ScHBr2 adsorbed on Al/Sc-terminated Al3Sc(111) by r2SCAN+rVV10//rev-vdW-DF2 (remark: the same calculation in rev-vdW-DF2 missed its lab check) => ΔE_f (vs. Sc(s), HBr(g), H2(g)) -5.76 eV
atomic O on Mo(110) by r2SCAN+rVV10//rev-vdW-DF2 (remark: the same calculation in rev-vdW-DF2 missed its lab check) => formation energy relative to H2O(g) and H2(g) -1.92 eV
interstitial H near the interface of amorphous SiO2 on amorphous InGaZnO4 (model 2), 4.0 Å from interface 2 in a-SiO2, bonded to 1 O for q = +1 and to 1 Si for q = -1, E_F at the VBM of a-InGaZnO4, relative to H2 molecules by HISS (remark: one site in one model; not checked against measurements) => defect formation energy E_f for q = 0 2.29 eV, defect formation energy E_f for q = -1 5.42 eV
Al(CH3)2 adsorbed on Al/Ni-terminated NiAl(110) precovered with 8.5 CO per nm², 0.94 nm² cell by RPBE//rev-vdW-DF2 (remark: the same calculation in rev-vdW-DF2 missed its lab check on clean surfaces) => ΔE_f (vs. Al(s), CH4(g), H2(g)) 1.46 eV
SiH3SiH adsorbed on Co/Si-terminated CoSi(100) by rev-vdW-DF2 (remark: this method missed its lab check) => formation energy relative to SiH4(g) and H2(g) -1.91 eV
O vacancy near the interface of Hf0.5Zr0.5O2/SiO2 on the Si(001) substrate, 0.1 Å into the amorphous SiO2 from interface 1, the upper (001) face of Si against SiO2, at a site bonded to 2 Si, Fermi level at the VBM of Si, against O2 molecules by DFT-r2SCAN (remark: one site in one model; not checked against measurements) => defect formation energy E_f for q = 0 4.63 eV
absorbed moisture (a single H2O, molecular or as two -OH groups) in low-density amorphous InGaZnO4 at 5.24 g/cc, at a site beside a void where it rests at charge 0 as two hydroxyls, with O bonded to Zn at 2.10 Å, Zn at 2.25 Å, In at 2.26 Å, and O bonded to Ga at 1.93 Å, Zn at 1.95 Å, Fermi level at the conduction band minimum, against water vapour by DFT-r2SCAN (remark: a learned potential made the glass; not checked against measurements, and a related check on crystals missed; without dispersion; one site in one model) => E^f (q = 0) -1.09 eV
surface-bound CCHCHCC on (001)-oriented, Mo/N-terminated beta-phase Mo2N by RPBE//rev-vdW-DF2 (remark: the same calculation in rev-vdW-DF2 missed its lab check) => formation energy relative to CH4(g) and H2(g) 6.95 eV